First-principles data

Task: estimate the BEEF-vdW on rev-vdW-DF2 geometries result for an ordered monolayer of the alkyne C14H26 (R-C≡CH → RCC* + ½ H2, R = dodecyl) on bare W(110) surface (3.54 molecules per square nanometre, with 1 in the computational cell) (remark: this kind of calculation missed its lab check; such changes were mostly too negative).
Answer: work function change upon coating -0.95 eV

Q: What does DFT-r2SCAN give for wurtzite Al0.75Sc0.25N with 8.33% Ga on the cation sublattice ((0001) layer under equibiaxial strain of -1%, one Al32Sc12Ga4N48 special quasi-random cell, domain-wall-free polarity inversion through the h-BN-like layered structure) (remark: the same calculation in r2SCAN+rVV10 missed its lab check; real films switch at far lower fields)?
A: The intrinsic coercive field from the maximum slope of the switching path, forward is 32.1 MV/cm and the theoretical intrinsic coercivity from the steepest slope of the polarization-reversal path, backward is 31.6 MV/cm.

Task: estimate the DFT-HSE06 result for the complex formed by a phosphorus atom occupying a silicon lattice site and a phosphorus atom occupying a silicon lattice site in beta-trisilicon tetranitride (charge -1, spin 1/2, about C1 symmetry, nucleus: P with 4 N at 1.54 to 1.70 Å, part of the defect, 4.57 Å from the atom with the most spin) (remark: this charge is never the stable one; the isotropic part lacks core polarization).
Answer: eigenvalue of A(³¹P) closest to zero 0.31 MHz, ³¹P principal hyperfine coupling constant (intermediate in magnitude) -0.40 MHz and ³¹P HFC Azz (principal value of largest magnitude) -0.59 MHz

Task: estimate the r2SCAN+rVV10//rev-vdW-DF2 result for Ni(111) with adsorbed CH2CNHC (remark: the same calculation in rev-vdW-DF2 missed its lab check).
Answer: energy of formation from CH4(g), NH3(g) and H2(g) 4.80 eV

Q: What does harmonic transition-state theory on optB88-vdW//rev-vdW-DF2 give for the reaction CH3CH* → CH2CH* + H* on Si-terminated ZrSi2(021) (axes c < a < b) (remark: the same calculation in rev-vdW-DF2 missed its lab check on barriers)?
A: The log10 of the forward rate constant in s⁻¹ at 200 °C is 7.9, the log10 of the forward rate constant in s⁻¹ at 300 °C is 8.7, the log10 of the forward rate constant in s⁻¹ at 400 °C is 9.3 and the log10 of the reverse rate constant in s⁻¹ at 300 °C, per site at unit coverages is 5.1.

Task: estimate the rev-vdW-DF2 result for the surface reaction cyclo[CH2CH2CHCHCH2CHCHCH](ads) → cyclo[CH2CHCHCHCH2CHCHCH](ads) + H(ads) on PtSi(011) (Si termination, b < a < c setting).
Answer: transition-state C–H bond length for the bond being broken 1.44 Å, transition-state imaginary-mode wavenumber with immobile slab atoms, sign dropped 577 cm-1, net Bader charge of the adsorbate at the transition state -0.79 e and ZPE correction to the forward barrier -0.19 eV

Task: estimate the LAK result for V_O in a TiN(001)/a-Al2O3/TiN(001) stack (within the amorphous Al2O3 layer, d = 7.1 Å from the electrode's outermost plane, interface 1, 3 Al neighbours, 8.6×10¹³ cm^-2) (remark: one site in one model; includes a wider rearrangement of the stack; not checked against measurements).
Answer: defect formation energy at the electrode Fermi level, referenced to O2 molecules 5.31 eV, energy to scavenge this O into the electrode by exchange with an inner N, which moves towards or into the interface (ΔE < 0 favourable) 5.88 eV, E_scav(O), this site → pre-existing V_N in the electrode (negative = exothermic) 0.82 eV and ΔE for O transfer from this site to the nearest interface (negative = exothermic) 0.15 eV

Task: estimate the scalar-relativistic ωB97M-V result for the lithium–ruthenium neutral-atom pair in isolation (lowest state found, E(AB) − E(A) − E(B)) (remark: not checked against measurements).
Answer: interaction energy ΔE_int at 0.35 Å 802.9 eV, interaction energy ΔE_int at 0.4 Å 565.5 eV, interaction energy ΔE_int at 0.45 Å 405.7 eV, interaction energy ΔE_int at 0.5 Å 296.8 eV, interaction energy ΔE_int at 0.6 Å 167.9 eV and interaction energy ΔE_int at 0.7 Å 100.1 eV

Task: estimate the ωB97M-V//ωB97X-D3(BJ) result for the gas-phase dissociation Rh(acac)(C4H6)⁻ → Rh(acac)⁻ + 1,3-C4H6 (acac: acetylacetonato, ligand: butadiene) (remark: not checked against measurements; a ground state's spin is unsure; spin-contaminated).
Answer: E_diss at 0 K 2.62 eV

Task: estimate the rev-vdW-DF2 result for OH on Ir(111) with 13.6 preadsorbed F atoms per nm² (lateral cell area: 1.03 nm²).
Answer: q_ads (Bader) -0.24 e, ΔWF on adsorption -0.18 eV and maximum harmonic vibrational wavenumber of the adsorbate 2927 cm-1

Task: estimate the r2SCAN with a full core hole result for an O atom (neighbours Ga at 1.82 Å (which has 4 O), In at 2.11 Å (5 O), In at 2.23 Å (6 O)) in amorphous In-Ga-Zn oxide (In:Ga:Zn = 2:1:1) (defect-free, quenched sample 1, 1 eV broadening, energy scale calibrated to ZnO's measured peak) (remark: such values missed their lab check; a learned potential made the glass).
Answer: O K-edge onset energy (σ = 0.25 Mb) 531.82 eV, spectral centroid Ec of the oxygen K-edge absorption in the range 528 to 548 eV 538.34 eV, O K-edge NEXAFS peak position (1st of 2) 534.0 eV and photon energy of O K-edge absorption peak 2 of 2 536.9 eV

Q: What does PBE0-D3(BJ)//ωB97X-D3(BJ) give for gaseous CuCp(NH3) (name: ammine(cyclopentadienyl)copper) (remark: not checked against measurements)?
A: The vertical ionization energy is 6.72 eV and the AIE is 6.62 eV.

Task: estimate the r2SCAN+rVV10 result for the reaction Hf(NMe2)4 → C8H23HfN4* + H* (by C-H scission; Hf(NMe2)4 = tetrakis(dimethylamido)hafnium) at a full inhibitor layer of butanethiol (bound by BuSH → C4H9S* + ½ H2; 5.4 per nm²) on bare Pt(111) (1.67 nm² cell) (remark: not checked against measurements; a higher saddle may lie on the way; a surface atom is drawn up, over an unknown barrier; an unconfirmed saddle).
Answer: saddle-point energy relative to the isolated reactants 1.90 eV, energy barrier with respect to the adsorbed state 2.53 eV and ΔETS = ETS(with inhibitor) − ETS(without inhibitor), best site on each surface 5.43 eV

Q: What does RPBE give for the Ta-decorated Σ9 (221)[1-10] symmetric tilt grain boundary in fcc Cu (solute coverage 1.3 atoms/nm²) (remark: the same calculation in r2SCAN missed its lab check)?
A: The most negative segregation energy among the sites, from the most stable site in bulk Cu (negative = attractive) is -0.18 eV.

Q: What does HSE06 on r2SCAN geometries give for an O atom (bonded to 1 In, 1 Ga and 1 Zn; 2.52 Å from the defect) at interstitial H (charge +1; as a hydroxyl; nearest metals Ga at 2.4 Å, Zn at 2.5 Å, Zn at 2.7 Å, Zn at 2.8 Å and Ga at 2.9 Å) in amorphous-phase InGaZnO4 (remark: such values missed their lab check; a learned potential made the glass; includes a lasting rearrangement of the glass)?
A: The C_Q(¹⁷O) is 5.52 MHz.

Q: What does transition-state theory on ωB97M-V//r2SCAN+rVV10 give for the reaction O-H* + AsH3 → O-AsH2* + H2 on NH2/OH/NH-terminated amorphous Si2N2O (1.7, 3.4 and 3.4 groups/nm², respectively) (in-plane cell area 1.18 nm², pressure of the gas 10 Pa) (remark: r2SCAN+rVV10 missed its lab check on sticking probabilities; its edge-sharing tetrahedra may be unusually reactive; one patch of a glass that a learned potential made; the slab has a lower form; with estimated vibrations)?
A: The base-10 logarithm of the per-site net rate in s⁻¹ at 150 °C, assuming no competing reactions is -27.1, the base-10 logarithm of the per-site net rate in s⁻¹ at 250 °C, assuming no competing reactions is -21.7, the base-10 logarithm of the per-site net rate in s⁻¹ at 350 °C, assuming no competing reactions is -18.1 and the base-10 logarithm of the per-site net rate in s⁻¹ at 450 °C, assuming no competing reactions is -15.4.